{"formula": "reaction Ru(chd)(CO)3* → Ru(cyclo[CH2CHCHCHCHCH])(CO)3* + H* on Ru(0001) precovered with 10.1 H per nm²", "case": "1.59 nm² cell, chd: 1,3-cyclohexadiene", "xc": "RPBE//rev-vdW-DF2", "remark": "the search may have missed a lower arrangement of the layer", "intrinsic activation energy of the surface step, from the adsorbed reactant [eV]": 1.19, "transition-state level on the energy profile, with the gas-phase reactant as zero [eV]": 0.70, "transition-state destabilization relative to the clean surface, both energies referenced to the gas (positive = less stable) [eV]": 0.97}